r2SCAN on HSE06 geometries run on m-HfO2, Re-for-Hf substitution, charge +2, spin 1/2, about C1 symmetry, nucleus: O with 1 Re at 1.86 Å and 2 Hf at 2.22 to 2.24 Å, 1.86 Å from the atom with the most spin (remark: in a test radical the isotropic part was over 25% off the all-electron value) finished: isotropic ¹⁷O hyperfine coupling a = -2.39 MHz, axial ¹⁷O hyperfine coupling b (A∥ = a + 2b) = -9.54 MHz
r2SCAN on HSE06 geometries run on sapphire (Al2O3), complex formed by a Zn-for-Al substitution and a Ge-for-Al substitution, charge +1, spin 1/2, about C1 symmetry, nucleus: O with 3 Al at 1.85 to 1.95 Å and 1 Zn at 1.93 Å, 2.7 Å from the atom with the most spin (remark: in a test radical the isotropic part was over 25% off the all-electron value) finished: isotropic ¹⁷O hyperfine coupling a = -26.9 MHz, axial ¹⁷O hyperfine coupling b (A∥ = a + 2b) = -24.2 MHz